First-principles data

optB88-vdW//rev-vdW-DF2 predicts that the reaction Ti(N(CH3)2)3Cp(g) + 2 SiH3N(CH3)2(g) → TiSi2(s) + CpH(g) + 5 CH3NCH2(g) + 5 H2(g) (remark: this method missed its lab check, putting depositions too far uphill) has a reaction energy without zero-point or thermal corrections of 7.33 eV, a ΔG_rxn (200 °C, each gas at 1 bar) of 1.18 eV, a ΔG_rxn (300 °C, each gas at 1 bar) of 0.10 eV and a ΔG_rxn (400 °C, each gas at 1 bar) of -0.98 eV.
rev-vdW-DF2 gives the reaction WOF4(g) + H2(g) + 4/3 NH3(g) → W(s) + 2/3 N2(g) + H2O(g) + 4 HF(g) (remark: this method missed its lab check, putting depositions too far uphill) a reaction energy without zero-point or thermal corrections of 3.20 eV, a ΔG_rxn (200 °C, each gas at 1 bar) of 1.65 eV, a ΔG_rxn (300 °C, each gas at 1 bar) of 1.32 eV and a ΔG_rxn (400 °C, each gas at 1 bar) of 1.00 eV.
r2SCAN+rVV10//rev-vdW-DF2 gives the reaction Mo(N(CH3)2)4(g) + 2 SiH4(g) → MoSi2(s) + 4 HN(CH3)2(g) + 2 H2(g) (remark: this method missed its lab check, putting depositions too far uphill) a reaction energy without zero-point or thermal corrections of -3.63 eV, a ΔG_rxn (200 °C, each gas at 1 bar) of -5.23 eV, a ΔG_rxn (300 °C, each gas at 1 bar) of -5.61 eV and a ΔG_rxn (400 °C, each gas at 1 bar) of -6.00 eV.
RPBE//rev-vdW-DF2 gives the overall reaction 5 Ti(C6H6)2(g) + 6 Si2Cl6(g) ⟶ Ti5Si3(s) + 10 C6H6(g) + 9 SiCl4(g) (remark: this method missed its lab check, putting depositions too far uphill) a reaction energy without zero-point or thermal corrections of -8.96 eV, a ΔG_rxn (200 °C, each gas at 1 bar) of -13.77 eV, a ΔG_rxn (300 °C, each gas at 1 bar) of -14.74 eV and a ΔG_rxn (400 °C, each gas at 1 bar) of -15.68 eV.
r2SCAN+rVV10//rev-vdW-DF2 predicts that the reaction 2 CoCp(CO)2(g) + 1/2 Si2Cl6(g) + 5/2 H2(g) → Co2Si(s) + 2 CpH(g) + 4 CO(g) + 3 HCl(g) (remark: this method missed its lab check, putting depositions too far uphill) has a reaction energy without zero-point or thermal corrections of 4.59 eV, a ΔG_rxn (200 °C, each gas at 1 bar) of 1.57 eV, a ΔG_rxn (300 °C, each gas at 1 bar) of 0.97 eV and a ΔG_rxn (400 °C, each gas at 1 bar) of 0.38 eV.
rev-vdW-DF2 predicts that the reaction TaI5(g) + NH3(g) → TaN(s) + 3/2 H2(g) + 5/2 I2(g) (remark: this method missed its lab check, putting depositions too far uphill) has a reaction energy without zero-point or thermal corrections of 1.62 eV, a ΔG_rxn (200 °C, each gas at 1 bar) of 0.27 eV, a ΔG_rxn (300 °C, each gas at 1 bar) of 0.06 eV and a ΔG_rxn (400 °C, each gas at 1 bar) of -0.14 eV.
RPBE//rev-vdW-DF2 predicts that the reaction Ru(hfac)2(CO)2(g) + 18 H2O(g) → Ru(s) + 12 CO2(g) + 13 H2(g) + 12 HF(g) (hfac: hexafluoroacetylacetonate) (remark: this method missed its lab check, putting depositions too far uphill) has a reaction energy without zero-point or thermal corrections of -2.50 eV, a ΔG_rxn (200 °C, each gas at 1 bar) of -16.37 eV, a ΔG_rxn (300 °C, each gas at 1 bar) of -18.67 eV and a ΔG_rxn (400 °C, each gas at 1 bar) of -21.00 eV.
optB88-vdW//rev-vdW-DF2 predicts that the reaction Cu(P(CH3)3)Cp(g) + 17/2 H2O2(g) → Cu(s) + P(CH3)3(g) + CO2(g) + 4 CO(g) + 11 H2O(g) (remark: this method missed its lab check, putting depositions too far uphill) has a reaction energy without zero-point or thermal corrections of -22.82 eV, a ΔG_rxn (200 °C, each gas at 1 bar) of -28.39 eV, a ΔG_rxn (300 °C, each gas at 1 bar) of -29.46 eV and a ΔG_rxn (400 °C, each gas at 1 bar) of -30.50 eV.
optB88-vdW//rev-vdW-DF2 predicts that the reaction 7 Al(CH3CH(CH2)CH3)3(g) + 2 Ni(CH2CHCH2)Cp(g) → Ni2Al3(s) + 2 Al(CH3CH(CH2)CH3)2(CH2CHCH2)(g) + 2 AlCp(g) + 17 CH3C(CH2)CH3(g) + 17/2 H2(g) (remark: this method missed its lab check, putting depositions too far uphill) has a reaction energy without zero-point or thermal corrections of 9.34 eV, a ΔG_rxn (200 °C, each gas at 1 bar) of -7.46 eV, a ΔG_rxn (300 °C, each gas at 1 bar) of -10.45 eV and a ΔG_rxn (400 °C, each gas at 1 bar) of -13.44 eV.
r2SCAN+rVV10//rev-vdW-DF2 gives the reaction MoCp2Cl2(g) + 5/4 H2O(g) → Mo(s) + 7/4 CpH(g) + 5/4 CO(g) + 2 HCl(g) (remark: this method missed its lab check, putting depositions too far uphill) a reaction energy without zero-point or thermal corrections of 3.51 eV, a ΔG_rxn (200 °C, each gas at 1 bar) of 1.04 eV, a ΔG_rxn (300 °C, each gas at 1 bar) of 0.60 eV and a ΔG_rxn (400 °C, each gas at 1 bar) of 0.16 eV.